First-principles data

With ωB97X-D3(BJ), we obtain for gaseous Sn(O)Me⁻ (singlet, anion of: methyloxotin) a net atomic charge of tin in the Hirshfeld scheme of 0.00 e, a net atomic charge of oxygen in the Hirshfeld scheme of -0.66 e and a q_Hirshfeld(CH₃) of -0.34 e.
With LDA + Landauer transport, we obtain for manganese at the Σ13 (510) symmetric tilt boundary about the [001] axis in fcc copper (substitutional (Cu replaced), solute loading 3.07 atoms per nm²) (remark: the same calculation in r2SCAN missed its lab check on pure metals' clean boundaries; what a magnetic solute adds depends strongly on the functional; may not be converged) a ΔγGB (specific resistance change from the clean GB) of 0.065 fΩ m², a RA product of 0.174 fΩ m², an electron reflection coefficient R (mean) of 16.4 % and a specific Landauer conductance (per unit area) of 0.9471 ×10¹⁵ S/m².
Calculations on tetragonal tungsten silicide in #139 with GGA-PBEsol (remark: not checked against measurements) yield a ρλ along the a axis at constant λ of 51.6 ×10⁻¹⁶ Ω m², a (ρ₀λ)_c, constant mean free path of 39.0 ×10⁻¹⁶ Ω m² and a directionally averaged resistivity–mean free path product, constant-λ approximation of 46.5 ×10⁻¹⁶ Ω m².
With r2SCAN on r2SCAN+rVV10 geometries, we obtain for one H2 molecule in amorphous Si2N2O (at one cell's bottleneck, in a ring of 7 Si, 5 N and 2 O atoms, centred 1.96 Å from the nearest atom of the undisturbed glass, closest contact H to O 1.99 Å) (remark: not checked against measurements; a learned potential made the glass) an Ea for permeation (highest transition state on the easiest route through the glass vs. the free gas) of 1.29 eV and a diffusion energy barrier ΔE_diff (top of the easiest pathway through the glass, with the lowest-energy site as zero) of 1.14 eV.
Calculations on a vacancy of Si in HfSiO4 in I41/amd (net spin 3 μB at charge +1 and 2 μB at charge 0) with HSE (remark: the same atoms are lower as another defect; the spin is unsure; such values missed their lab check) yield a PL band width W(0 K) for electron capture by the +1 state of 0.50 eV.
Calculations on a self-supporting film (orientation (100), thickness 3.94 nm) of molybdenum (Mo) in #229 (thickness of 25 atomic planes) with PBEsol + non-self-consistent spin-orbit coupling on rescaled r2SCAN geometries yield a density of states at the Fermi level of 0.631 states/(eV atom).
With r2SCAN+rVV10//rev-vdW-DF2, we obtain for decomposition of adsorbed CCCC to adsorbed CCC and adsorbed atomic carbon on Al/Ir-terminated IrAl(110) (remark: not checked against measurements) a reaction energy E_rxn, non-interacting separate adsorbates of 0.93 eV.
With PBE0-D3(BJ)/SMD//B3LYP-D4, we obtain for the aqueous reaction H2O + SiH2(OH)(SiH2F) → SiH3F + SiH2(OH)2 (undissociated molecules at 1 mol/L in pure water, no explicit solvent) (remark: checked against only a few measurements) a free-energy change ΔG from reactants to products at 25 °C of -107.3 kJ/mol.
Calculations on dissociative electron attachment to gas-phase RhClBr2 yielding Cl⁻ and RhBr2 with PBE0-D3(BJ)//ωB97X-D3(BJ) (remark: not checked against measurements; a ground state's spin is unsure) yield an Eth (thermochemical, 0 K) of -1.38 eV.
With GGA-PBEsol, we obtain for half-Heusler MgNiBi in F-43m (remark: not checked against measurements) an EPC constant λ of 0.279, a transport electron-phonon coupling constant λtr of 0.270 and a logarithmic mean phonon energy, ω_log of 13.6 meV.
With r2SCAN+rVV10, we obtain for zb-ZnO:Mg with Mg on 33.3% of cation sites (no applied stress, one SQS realization with cell contents Zn32Mg16O48) a unit-cell volume per cation site of 23.42 Å^3.
Calculations on the electron-induced ion-pair dissociation of gaseous Ir(C2H4)2 into C2H4⁺ and Ir(C2H4)⁻ with PBE0-D3(BJ)//ωB97X-D3(BJ) (remark: not checked against measurements; a ground state's spin is unsure) yield an Eth (thermochemical, 0 K) of 11.93 eV.
With r2SCAN ΔSCF on r2SCAN+rVV10 geometries, we obtain for a C atom (bonded to 3 H and Si; C-Si 1.86 Å; one of 2 alike) of intact adsorbed SiMe3(NEt2) on Ru(0001), with a quarter layer of O in hcp hollows (2×2) (coverage 0.99 per nm²) (remark: not checked against measurements; the hole is probably overscreened in this small cell) a core-level C 1s binding-energy shift (relative to C bonded to 3 H and Si in gaseous SiMe3(NEt2), after adding the adsorbate-free surface's work function) of -0.12 eV and a final-state (screening) part of the C 1s shift (relative to C bonded to 3 H and Si in gaseous SiMe3(NEt2), after adding the adsorbate-free surface's work function) of -1.32 eV.
With PBE0-D3(BJ)/SMD//B3LYP-D4, we obtain for the oxidation of the Ge–Si bond in the SiGe cluster model Ge(SiH3)(OH)2-SiH3 by HO2⁻ in water (4 additional explicit water molecules, 1 M etchant, stepwise oxidation) (remark: this method missed its lab check) a Gibbs free energy of association of the separated reactants into the reactant complex at 25 °C of 0.0 kJ/mol, a relative Gibbs energy of TS1 (Si-O formation, 25 °C, separated reactants taken as zero) of 22.5 kJ/mol, a Gibbs free energy of the intermediate (bond intact) relative to the separated reactants at 25 °C of 10.5 kJ/mol, a Gibbs energy of the second transition state relative to the separated reactants (Ge-O forms, Ge-Si breaks, O-O breaks and H transfer, 25 °C) of 16.4 kJ/mol and a G_rel of the product complex (25 °C, reference: infinitely separated reactants) of -445.2 kJ/mol.
Calculations on an O atom (bonded to 2 In, 1 Ga and 1 Zn at 1.94 to 2.21 Å) in amorphous oxide with a metal composition of In:Ga:Zn = 3:1:1 (quenched, defect-free, sample ID 2) with r²SCAN (remark: such values missed their lab check; a learned potential made the glass) yield a ¹⁷O QCC (C_Q) of 1.66 MHz and an EFG asymmetry parameter η of 0.88.
Calculations on an O atom (bonded to 2 In and 1 Ga; 3.79 Å from the defect) at an O vacancy (charge +2; the missing O was bonded to 2 In and 1 Zn; nearest metals In at 1.9 Å, In at 2.3 Å, Zn at 2.4 Å, Ga at 3.4 Å and Ga at 3.5 Å) in am-InGaZnO4 with LAK on r2SCAN geometries (remark: such values missed their lab check; a learned potential made the glass; includes a lasting rearrangement of the glass) yield a ¹⁷O QCC (C_Q) of 5.83 MHz.
Calculations on InAuLu in #189 (r2SCAN lattice parameters and atomic positions) with r2SCAN + spin-orbit coupling + Boltzmann transport with a constant mean free path (remark: not checked against measurements) yield a [ρ(B) − ρ(0)]/ρ(0) (orbital, B ⊥ J, mean of three axes, Bλ = 100 T nm) of 1.6 %, a [ρ(B) − ρ(0)]/ρ(0) (orbital, B ⊥ J, mean of three axes, Bλ = 1000 T nm) of 35 %, a three-axis-averaged longitudinal orbital magnetoresistance at Bλ = 100 T·nm of 0.53 % and a three-axis-averaged longitudinal orbital magnetoresistance at Bλ = 1000 T·nm of 13 %.
With harmonic transition-state theory on optB88-vdW//rev-vdW-DF2, we obtain for the bond scission of adsorbed CH2OH that gives HCHO* and H* on rhodium (211) (remark: the same calculation in rev-vdW-DF2 missed its lab check on barriers) a base-10 logarithm of the forward reaction rate constant in s⁻¹ at 200 °C of 8.2, a base-10 logarithm of the forward reaction rate constant in s⁻¹ at 300 °C of 9.0, a base-10 logarithm of the forward reaction rate constant in s⁻¹ at 400 °C of 9.6 and a common logarithm of the rate constant of the back reaction in s⁻¹ per site, at 300 °C and unit coverages of 5.4.
With PBEsol with a finer k-mesh on r2SCAN+rVV10 geometries, we obtain for a shorted capacitor of polar (Pca21) Hf0.5Zr0.5O2 (001) between LaO-ended LaNiO3(001) electrodes (8 cation planes thick, ordered alloy, cubic perovskite LaNiO3 strained to fit the film, abrupt single-domain model, polarization counted from cubic fluorite) (remark: the same calculation in r2SCAN+rVV10 missed its lab check; the electrode is strained by up to 6.2%; an electrode reconstructed; includes any change in the interface's bonding) a change in electron barrier height on polarisation reversal (pointing away from the electrode minus towards it) of 0.30 eV.
Calculations on amorphous Ga2O3 with one O atom replaced by F (charge state +1, F⁻ ion bound to Ga (1.97 Å), Ga (1.99 Å) and Ga (2.18 Å)) with r²SCAN (remark: a learned potential made the glass) yield a highest harmonic vibrational frequency of the defect atoms (host fixed) of 413 cm⁻¹ and a net Bader charge of that fluorine atom of -0.79 e.
With r2SCAN on HSE06 geometries, we obtain for a Cu_In center in bixbyite indium sesquioxide (charge +1, spin 3/2, on the In site with 6 O at a mean 2.18 Å, about C1 symmetry, nucleus: O with 1 Cu at 2.07 Å and 3 In at 2.18 to 2.26 Å, 2.07 Å from the atom with the most spin) (remark: the ground state is unsure) an eQV_zz/h at the ¹⁷O nucleus of 3.74 MHz and a ∫(ρ↑ − ρ↓) dV over the atom's Voronoi cell of 0.236 electrons.
With DFT-LDA, we obtain for HfO2 in the orthorhombic Pbcn structure with 6.25% Ce substitution on the cation sublattice (on a (001) polar-phase template at +2% epitaxial strain, in its own energetically favored orientation, one Hf30Ce2O64 quasirandom configuration) (remark: not checked against measurements) a smallest pseudocubic lattice constant of 5.106 Å, an intermediate edge length of the pseudocubic cell of 5.304 Å and a pseudocubic long-axis length of 5.463 Å.
With r²SCAN, we obtain for an O atom (bonded to 4 Zn; 3.39 Å from the defect) at an O vacancy (charge 0; the missing O was bonded to 1 In and 4 Zn; nearest metals Zn at 1.7 Å, Zn at 1.7 Å, In at 2.3 Å, Zn at 2.3 Å and Zn at 2.4 Å) in amorphous In-Zn oxide (In:Zn = 1:5) (remark: such values missed their lab check; a learned potential made the glass; it may ionize in a larger cell) a ¹⁷O QCC (C_Q) of -2.86 MHz and an EFG asymmetry parameter η of 0.37.
With r²SCAN, we obtain for an O atom (bonded to 3 In and 2 Zn; 3.43 Å from the defect) at an O vacancy (charge 0; the missing O was bonded to 2 In and 2 Zn; nearest metals In at 1.5 Å, Zn at 1.9 Å, In at 2.6 Å, Zn at 3.0 Å and Zn at 3.0 Å) in a-InZnO (In:Zn = 1:2) (remark: not checked against measurements; a learned potential made the glass; with the core hole its sign may differ) an O 1s binding energy shift in the initial-state approximation, relative to the O mean in the pristine film of 0.21 eV and an initial-state O 1s core-level shift (CLS) from the same atom's binding energy in the pristine structure of -0.04 eV.
With scalar-relativistic r2SCAN, we obtain for a pair of neutral Be and Ge atoms in vacuum (lowest-lying state found, rV(r)/(Z_1Z_2) in atomic units) (remark: not checked against measurements) a V(r)/[Z₁Z₂e²/(4πε₀r)] at a separation of 0.35 Å of 0.140, a V(r)/[Z₁Z₂e²/(4πε₀r)] at a separation of 0.4 Å of 0.116, a V(r)/[Z₁Z₂e²/(4πε₀r)] at a separation of 0.45 Å of 0.0972, a V(r)/[Z₁Z₂e²/(4πε₀r)] at a separation of 0.5 Å of 0.0805, a V(r)/[Z₁Z₂e²/(4πε₀r)] at a separation of 0.6 Å of 0.0546 and a V(r)/[Z₁Z₂e²/(4πε₀r)] at a separation of 0.7 Å of 0.0376.
Calculations on the band of the skeletal bend at Al bonded to six O (mixed with the Hf-O stretch of O bonded to three Al and Hf; antisymmetric Al-O stretch of O bonded to three Al and Hf; one mode per cell) at the reacting site after the step HfCl4 → HfCl3* + Cl* on pristine (0001) facet of alpha-Al2O3 (cell covering 1.4 square nanometres) with r2SCAN+rVV10 (remark: such values missed their lab check in r2SCAN+rVV10; the product may have lower forms) yield a harmonic frequency of 760 cm⁻¹.
Calculations on C6F12O⁻(g) → CF3CF2C(O)C(CF3)2⁻(g) + F(g) (parent molecule: perfluoro(2-methyl-3-pentanone)) with ωB97M-V//ωB97X-D3(BJ) (remark: not checked against measurements) yield a D(0 K) of 1.93 eV.
With ωB97M-V/SMD//B3LYP-D4, we obtain for the aqueous cleavage of the Si-O bond of Si(OH)F2-OSiH3 (a cluster model of SiO2) by water (helped by NH4⁺) (associative pathway, 3 additional explicit waters, etchant concentration 1 mol/L) (remark: this method missed its lab check) a Gibbs free energy barrier at 25 °C (largest rise from the reactants or any preceding minimum) of 50.2 kJ/mol, a per-bond log10 TST rate (rate in s⁻¹) for 1 M etchant at T = 25 °C of 4.0 and a base-10 logarithm of the second-order rate constant per bond in L/(mol·s) from the Eyring equation at 25 °C and infinite dilution of 4.0.
With DFT-LDA, we obtain for P42/nmc-phase Hf0.5Zr0.5O2 whose cation sites are 12.5% Ga and whose O sites are 3.12% vacant, the vacancies compensating the dopant (on a (001) polar-phase template at -2% epitaxial strain, in its own energetically favored orientation, one Hf14Zr14Ga4O62 quasirandom configuration) (remark: not checked against measurements; the tetragonal cell is distorted, and is tetragonal only on average) an orientationally averaged ε∞ of 5.22.
Calculations on MoCl5 adsorbed on a full inhibitor layer of hexafluoroacetylacetone (enol) (bound by Hhfac → C5HO2F6* + ½ H2; 2.8 per nm²) on clean TiN(100) (A = 1.78 nm², P = 10 Pa) with transition-state theory on rev-vdW-DF2//r2SCAN+rVV10 (remark: not checked against measurements; the adsorbed precursor is ionized, so this holds only at about one per cell; with estimated vibrations) yield a log10 of the equilibrium fractional coverage of the molecular (non-dissociated) precursor state at 400 °C, ignoring its reactions of -9.3.
Calculations on wolfram (W) in #229 (constant hydrostatic P = 4 GPa, tension ∥ [111], other σij relaxed, σ and ε referenced to the state under P alone) with r²SCAN yield a deformation enthalpy at 15% elongation of 291.5 meV/atom, a deformation enthalpy at 17.5% elongation of 374.9 meV/atom, a deformation enthalpy at 20% elongation of 464.5 meV/atom, a deformation enthalpy at 22.5% elongation of 558.8 meV/atom, a deformation enthalpy at 25% elongation of 656.1 meV/atom and a deformation enthalpy at 27.5% elongation of 752.6 meV/atom.
Calculations on Pca2₁ HfO2 with 6.25% La on cation sites, compensated by vacancies on 1.56% of O sites ((111) layer strained biaxially by +2%, random alloy modelled by a single Hf30La2O63 SQS, no domain walls, long axis as 1 and polarization direction as 3, fluorite taken as the nonpolar reference) with r2SCAN+rVV10 (remark: not checked against measurements) yield a C44 of 82 GPa, a C55 of 62 GPa and a C66 of 101 GPa.